Calculations on an ordered monolayer of the carboxylic acid C12H24O2 (R-COOH → RCOO* + ½ H2, R = undecyl) on bare Pt(111) surface (5 × 10¹⁴ molecules/cm², 1 per cell) with r²SCAN+rVV10 on rev-vdW-DF2 geometries (remark: this kind of calculation missed its lab check; such changes were mostly too negative) yield a change in work function on coating of -2.15 eV.
Calculations on an ordered monolayer of the thiol C12H23F3S (R-SH → RS* + H*, R = 12,12,12-trifluorododecyl, H* on a surface anion) on clean GaN(10-10) surface (2.43 × 10¹⁴ molecules/cm², 2 per cell) with BEEF-vdW on rev-vdW-DF2 geometries (remark: this kind of calculation missed its lab check; such changes were mostly too negative) yield a change in work function on coating (the step in the vacuum level, with no band bending) of -0.50 eV.